DFT results

With r2SCAN, we obtain for MgInF3 (space group Pm-3m, cubic) an electron effective mass of 0.42 m_e. With r²SCAN+rVV10, we obtain for PdBr3 (space group C2/c, monoclinic) an electron effective mass of 0.64 m_e. Calculations on NaAg2GaF6 (space group P21/c, monoclinic) with r2SCAN yield an electron effective mass of 0.50 m_e. With r²SCAN+rVV10, we obtain for Cs3Rb2AuBi2 (space group R-3m, rhombohedral) an electron effective mass of 0.19 m_e. Calculations on MgSc2Se4 (space group I-42d, tetragonal) with r2SCAN yield an electron effective mass of 0.92 m_e. Calculations on AuIn5Se8 (space group P-42m, tetragonal) with r²SCAN+rVV10 yield an electron effective mass of 0.11 m_e. With r²SCAN+rVV10, we obtain for CuGaCOCl4 (space group P-1, triclinic) an electron effective mass of 1.90 m_e. With r²SCAN+rVV10, we obtain for Ba3Al2Te6 (space group C2/c, monoclinic) an electron effective mass of 0.86 m_e. Calculations on RbSrGaF6 (space group P312, trigonal) with r2SCAN yield an electron effective mass of 0.60 m_e. Calculations on AuGa5Te8 (space group P-42m, tetragonal) with r²SCAN+rVV10 yield an electron effective mass of 0.22 m_e. Calculations on KBeP3O9 (space group P212121) with r2SCAN yield an electron effective mass of 0.56 m_e. With r2SCAN, we obtain for ordered ZnSn0.5Ge0.5N2 (space group I-4, tetragonal) an electron effective mass of 0.14 m_e. Calculations on K2CeMgTe4 (space group P2/m, monoclinic) with r²SCAN+rVV10 yield an electron effective mass of 47.00 m_e. With r²SCAN+U+rVV10, we obtain for Cs2TlWCl6 (space group Fm-3m, cubic) an electron effective mass of 1.10 m_e. Calculations on Li2ScTiO4 (space group Imm2, orthorhombic) with r²SCAN+U yield an electron effective mass of 0.91 m_e. With r2SCAN, we obtain for SnGe2O4 (space group P42/mbc, tetragonal) an electron effective mass of 0.44 m_e. With r²SCAN+rVV10, we obtain for MnGaAlSe4 (space group I-4, tetragonal) an electron effective mass of 1.10 m_e. With r²SCAN+U, we obtain for FePO4·H2O (space group C2/c) an electron effective mass of 38.00 m_e. Calculations on TlPbF3 (space group R3c) with r2SCAN yield an electron effective mass of 1.00 m_e. Calculations on K3La3SnS8 (space group R-3m, rhombohedral) with r²SCAN+rVV10 yield an electron effective mass of 0.44 m_e. With r2SCAN, we obtain for MgPtAu2O4 (space group P2/m, monoclinic) an electron effective mass of 0.76 m_e. With r²SCAN+rVV10, we obtain for C13H14O2S2 (space group P-1) an electron effective mass of 5.30 m_e. Calculations on C6H10BaNiO11 (space group Cc) with r²SCAN+U+rVV10 yield an electron effective mass of 27.00 m_e. With r²SCAN+rVV10, we obtain for Ba3Si2As4 (space group C2/c, monoclinic) an electron effective mass of 0.31 m_e.